r2SCAN+rVV10 run on monoclinic TlHgCdCl5 (C2/c, #15) finished: mean Bader basin volume (Tl) = 31.4 Å³, mean Bader basin volume (Hg) = 24.6 Å³, mean Bader basin volume (Cd) = 16.0 Å³, mean Bader basin volume (Cl) = 30.5 Å³
r²SCAN run on TiAl (Pnma) finished: mean Bader basin volume (Ti) = 12.9 Å³, mean Bader basin volume (Al) = 19.3 Å³
r²SCAN run on tetragonal HfAgIn2 (P4/mmm, #123) finished: mean Bader basin volume (Hf) = 18.6 Å³, mean Bader basin volume (Ag) = 19.7 Å³, mean Bader basin volume (In) = 22.0 Å³
r2SCAN+U run on hexagonal LaW9O28 (P6mm, #183) finished: mean Bader basin volume (La) = 17.6 Å³, mean Bader basin volume (W) = 9.2 Å³, mean Bader basin volume (O) = 14.8 Å³
r2SCAN+rVV10 run on Fr2Rb2CuO2 (C2/m) finished: mean Bader basin volume (Fr) = 72.8 Å³, mean Bader basin volume (Rb) = 33.3 Å³, mean Bader basin volume (Cu) = 24.2 Å³, mean Bader basin volume (O) = 17.3 Å³
r²SCAN run on SrUO2(SeO3)2 (P-1) finished: mean Bader basin volume (Sr) = 16.6 Å³, mean Bader basin volume (U) = 14.8 Å³, mean Bader basin volume (Se) = 16.9 Å³, mean Bader basin volume (O) = 16.5 Å³
r²SCAN run on tetragonal LaPd5Au2 (I4/mmm, #139) finished: mean Bader basin volume (La) = 17.9 Å³, mean Bader basin volume (Pd) = 17.1 Å³, mean Bader basin volume (Au) = 17.9 Å³
r²SCAN run on Sr2AlGe3 (Fmmm) finished: mean Bader basin volume (Sr) = 20.4 Å³, mean Bader basin volume (Al) = 16.1 Å³, mean Bader basin volume (Ge) = 32.1 Å³
r²SCAN run on cubic BeCr2Se4 (Fd-3m, #227) finished: mean Bader basin volume (Be) = 2.6 Å³, mean Bader basin volume (Cr) = 10.4 Å³, mean Bader basin volume (Se) = 27.7 Å³
r²SCAN run on cubic Ni21Si2B6 (Fm-3m, #225) finished: mean Bader basin volume (Ni) = 10.0 Å³, mean Bader basin volume (Si) = 11.6 Å³, mean Bader basin volume (B) = 7.1 Å³
r²SCAN run on orthorhombic Rh6CuZn5 (Immm, #71) finished: mean Bader basin volume (Rh) = 16.0 Å³, mean Bader basin volume (Cu) = 10.6 Å³, mean Bader basin volume (Zn) = 10.4 Å³
r²SCAN run on orthorhombic Y2MgIr2 (Immm, #71) finished: mean Bader basin volume (Y) = 15.7 Å³, mean Bader basin volume (Mg) = 6.8 Å³, mean Bader basin volume (Ir) = 33.1 Å³
r²SCAN run on tetragonal ordered CaPd2Ga0.5Al1.5 (P-4m2, #115) finished: mean Bader basin volume (Ca) = 14.0 Å³, mean Bader basin volume (Pd) = 28.6 Å³, mean Bader basin volume (Ga) = 17.3 Å³, mean Bader basin volume (Al) = 9.7 Å³
r2SCAN+rVV10 run on orthorhombic La5Sb2As2 (Cmce, #64) finished: mean Bader basin volume (La) = 24.9 Å³, mean Bader basin volume (Sb) = 43.4 Å³, mean Bader basin volume (As) = 32.4 Å³
r²SCAN run on tetragonal iron thioaluminate (FeAl2S4) (I-4, #82) finished: mean Bader basin volume (Fe) = 13.5 Å³, mean Bader basin volume (Al) = 5.2 Å³, mean Bader basin volume (S) = 31.0 Å³
r2SCAN+rVV10 run on triclinic C8H18BBr2NO2 (P-1, #2) finished: mean Bader basin volume (C) = 8.6 Å³, mean Bader basin volume (H) = 6.5 Å³, mean Bader basin volume (B) = 2.9 Å³, mean Bader basin volume (O) = 14.9 Å³, mean Bader basin volume (N) = 8.3 Å³, mean Bader basin volume (Br) = 36.8 Å³
r²SCAN run on tetragonal MnRhAu2 (P4/mmm, #123) finished: mean Bader basin volume (Mn) = 10.7 Å³, mean Bader basin volume (Rh) = 16.2 Å³, mean Bader basin volume (Au) = 18.1 Å³
r2SCAN+rVV10 run on Mg3BiSb (P3m1) finished: mean Bader basin volume (Mg) = 7.8 Å³, mean Bader basin volume (Bi) = 55.7 Å³, mean Bader basin volume (Sb) = 54.5 Å³
r²SCAN run on Sr2Zn7Si (P-4m2) finished: mean Bader basin volume (Sr) = 18.9 Å³, mean Bader basin volume (Zn) = 19.4 Å³, mean Bader basin volume (Si) = 22.7 Å³
r²SCAN run on monoclinic Sc2Zr4In3 (C2/m, #12) finished: mean Bader basin volume (Sc) = 13.4 Å³, mean Bader basin volume (Zr) = 22.0 Å³, mean Bader basin volume (In) = 29.9 Å³
r²SCAN run on tetragonal Y2Au4Zn3In (P-4m2, #115) finished: mean Bader basin volume (Y) = 16.7 Å³, mean Bader basin volume (Au) = 25.5 Å³, mean Bader basin volume (Zn) = 15.0 Å³, mean Bader basin volume (In) = 20.0 Å³
r²SCAN run on monoclinic LaAgSi2 (P21/m, #11) finished: mean Bader basin volume (La) = 22.7 Å³, mean Bader basin volume (Ag) = 20.4 Å³, mean Bader basin volume (Si) = 20.3 Å³
r2SCAN+rVV10 run on trigonal Gd2SbI2 (P-3m1, #164) finished: mean Bader basin volume (Gd) = 19.5 Å³, mean Bader basin volume (Sb) = 40.5 Å³, mean Bader basin volume (I) = 47.8 Å³
r2SCAN+rVV10 run on hexagonal K5AuAs2 (P63/mmc, #194) finished: mean Bader basin volume (K) = 25.1 Å³, mean Bader basin volume (Au) = 37.5 Å³, mean Bader basin volume (As) = 51.6 Å³
r²SCAN run on monoclinic Ag3Sc(PO4)2 (C2/m, #12) finished: mean Bader basin volume (Ag) = 18.3 Å³, mean Bader basin volume (Sc) = 8.3 Å³, mean Bader basin volume (P) = 2.7 Å³, mean Bader basin volume (O) = 13.5 Å³
r²SCAN run on Ti4CrCo3 (P4/mmm) finished: mean Bader basin volume (Ti) = 10.2 Å³, mean Bader basin volume (Cr) = 17.0 Å³, mean Bader basin volume (Co) = 16.9 Å³
r²SCAN run on tetragonal Na5LaW4O16 (I41/a, #88) finished: mean Bader basin volume (Na) = 9.0 Å³, mean Bader basin volume (La) = 17.5 Å³, mean Bader basin volume (W) = 10.9 Å³, mean Bader basin volume (O) = 17.3 Å³
r²SCAN run on tetragonal CsK2ZnH5 (I4/mcm, #140) finished: mean Bader basin volume (Cs) = 37.0 Å³, mean Bader basin volume (K) = 22.9 Å³, mean Bader basin volume (Zn) = 17.5 Å³, mean Bader basin volume (H) = 14.5 Å³
r²SCAN run on orthorhombic Sr3Pt2Sn2 (Pbcm, #57) finished: mean Bader basin volume (Sr) = 20.5 Å³, mean Bader basin volume (Pt) = 31.0 Å³, mean Bader basin volume (Sn) = 34.7 Å³
r2SCAN+U run on monoclinic ScCr3O9 (Cc, #9) finished: mean Bader basin volume (Sc) = 8.5 Å³, mean Bader basin volume (Cr) = 8.0 Å³, mean Bader basin volume (O) = 17.9 Å³
r²SCAN run on orthorhombic LaFe2Ga (Pmma, #51) finished: mean Bader basin volume (La) = 23.1 Å³, mean Bader basin volume (Fe) = 14.5 Å³, mean Bader basin volume (Ga) = 23.2 Å³
r²SCAN run on trigonal PdPt2Sn6 (P-3m1, #164) finished: mean Bader basin volume (Pd) = 21.0 Å³, mean Bader basin volume (Pt) = 24.8 Å³, mean Bader basin volume (Sn) = 22.2 Å³